Simulation summary

Task: estimate the PBEsol result for MnNiB2P2 in Pm (-1.2% biaxial strain in the (010) plane).
Answer: longest distance from P to its first shell of neighbours 2.396 Å and strain normal to the (010) plane 1.203 %

Task: estimate the PBE result for orthorhombic VInCs4P4 in I222.
Answer: longest distance from P to its first shell of neighbours 2.591 Å

Q: What does PBE give for MnPO$_{4}$ in Cmcm?
A: The longest distance from P to its first shell of neighbours is 1.569 Å.

Task: estimate the PBEsol result for NbPS in Immm (+1.5% [100] uniaxial strain).
Answer: longest distance from P to its first shell of neighbours 2.575 Å and mean transverse strain -0.370 %

Q: What does r2SCAN+D3(BJ) give for BPS$_{4}$ in I222 (under biaxial strain of +1.2% in the (001) plane)?
A: The longest distance from P to its first shell of neighbours is 2.044 Å and the strain normal to the (001) plane is -1.278 %.

Q: What does PBE give for Ga2AlPAs2 in Imm2 (-1.2% uniaxial strain along [001])?
A: The longest distance from P to its first shell of neighbours is 2.401 Å and the mean transverse strain is 0.373 %.

Q: What does PBE+D3(BJ) give for HfSnP$_{2}$I$_{2}$ in Pm (under biaxial strain of -2% in the (100) plane)?
A: The longest distance from P to its first shell of neighbours is 2.622 Å and the strain normal to the (100) plane is 1.675 %.

Q: What does r2SCAN give for TaNb$_{3}$As$_{2}$P$_{2}$ in Pmm2 (under biaxial strain of -3.6% in the (001) plane)?
A: The longest distance from P to its first shell of neighbours is 2.530 Å and the strain normal to the (001) plane is 3.704 %.

Q: What does PBE+D3(BJ) give for NiPS$_{3}$ in C2/m (under biaxial strain of +3% in the (001) plane)?
A: The longest distance from P to its first shell of neighbours is 2.167 Å and the strain normal to the (001) plane is -1.247 %.

Task: estimate the PBEsol result for Al3NP2 in C222 (+1% uniaxial strain along [100]).
Answer: longest distance from P to its first shell of neighbours 2.364 Å and mean transverse strain -0.332 %

Task: estimate the PBEsol result for EuScMn$_{4}$P$_{4}$ in P2/m (+1.6% [010] uniaxial strain).
Answer: longest distance from P to its first shell of neighbours 2.297 Å and mean transverse strain -0.546 %

Q: What does PBE give for Ga$_{3}$AlP$_{2}$As$_{2}$ in Pm (under biaxial strain of -1.6% in the (001) plane)?
A: The longest distance from P to its first shell of neighbours is 2.381 Å and the strain normal to the (001) plane is 0.903 %.